Computed values

| formula | symmetry | system | functional | remark | static dielectric constant | lab value |
|---|---|---|---|---|---|---|
| orthorhombic Al3P2As | No. 44 | -1.5% axial strain in the [001] direction | DFT (PBEsol) | - | 10.8 | - |
| cubic BaZrO3 | Pm-3m | +1% biaxial strain in the (110) plane | DFT (PBEsol) | doubtful | 67.1 | unstrained BaZrO3 (Pm-3m): static permittivity 43 (ceramic, at 1 MHz) |
| wurtzite aluminium nitride | No. 186 | +1.2% shear deformation between [0001] and [1-100] | DFT (PBE) | - | 8.7 | unstrained AlN (2H, P63mc): static permittivity 8.5 |
| CdAs2O6 | P-31m | +0.75% biaxial strain in the (0001) plane | DFT (PBEsol) | - | 11.4 | - |
| cubic ordered AlP0.25As0.75 | No. 215 | +1% axial strain in the [001] direction | DFT (PBEsol) | doubtful | 11.3 | - |
| monoclinic In2ScAlN4 | No. 8 | at the lattice parameters of In2GaAlN4 | DFT (PBE) | - | 11.3 | - |
| orthorhombic GeHf2O6 | No. 21 | +1.5% equibiaxial strain in (100) | DFT (PBE) | - | 4.8 | - |
| trigonal bismuth scandium oxide (BiScO3) | No. 156 | - | DFT (PBEsol) | - | 77.3 | - |
| cubic sodium bromide (NaBr) | No. 216 | - | DFT (PBE) | - | 4.0 | NaBr (Fm-3m): static permittivity 6.298 (300 K) |
| wurtzite MgTe | P63mc | +2% biaxial strain in the (11-20) plane | DFT (PBEsol) | - | 8.1 | unstrained MgTe (β, wurtzite, P63mc): static permittivity 6.1 |
| tetragonal ordered Al0.5Ga0.5P | No. 115 | - | DFT (PBE) | - | 11.7 | - |
| Li2TaSbO6 | R3 | +1.5% shear strain between [0001] and [11-20] | DFT (PBEsol) | - | 23.4 | - |